Calculations on a Ni2Ag2In5Bi(11-20) slab (space group P3m1, no. 156) (4.5-Å-thick slab) with r2SCAN+rVV10 yield a theoretical band gap of 0.0 eV.
With DFT-PBEsol, we obtain for a Hf5NbRu4(110) slab (space group P4/mmm, no. 123) (9.1-Å-thick slab) a theoretical band gap of 0.0 eV.
With SOGGA11-X, we obtain for AlPS3Se (space group P1, no. 1) a theoretical band gap of 5.0 eV.
Calculations on a two-dimensional crystal of HfTiSe4 with DFT-HSE06 yield a theoretical band gap of 0.6 eV.